Calculated properties

Q: What does the study of doping limits (r2SCAN, against HSE06's band edges) give for Ca3N2 (space group C2/m)?
A: The EC − EF at the n-type doping limit is 0.33 eV, the VBM-referenced Fermi energy at the hole-doping limit is 0.55 eV and the doping limit (lesser of n-type and p-type) is 0.33 eV.

Q: What does the study of doping limits (r2SCAN, against HSE06's band edges) give for wurtzite-kesterite ZnAg₂SiS₄?
A: The EC − EF at the n-type doping limit is 1.17 eV, the VBM-referenced Fermi energy at the hole-doping limit is 0.30 eV and the max(n-type doping limit below CBM, p-type doping limit above VBM) is 1.17 eV.

Task: estimate the the study of doping limits (r2SCAN, against HSE06's band edges) result for TiBaN₂ (space group P2₁/c).
Answer: EC − EF at the n-type doping limit -0.91 eV

Task: estimate the the study of doping limits (r2SCAN, against HSE06's band edges) result for In₂BaTe₄ (space group Cccm).
Answer: EC − EF at the n-type doping limit -0.33 eV, VBM-referenced Fermi energy at the hole-doping limit 0.28 eV and doping limit (lesser of n-type and p-type) -0.33 eV